Formula; System; Functional; Remark; Mean Cl-Si ICOHP (added Cl bonded to 1 Si) [eV]; Mean Cl-Si bond order ICOBI (added Cl bonded to 1 Si)
β-Si3N4(0001) with 6.0 OH and 6.0 NH per nm², after adsorbing 2.7 HCl per nm²; 1.50 nm² cell; r²SCAN+rVV10; "a rebuilt layer, which a real surface needn't reach; from a provisional projection; the starting surface has a lower form"; -7.65; 0.85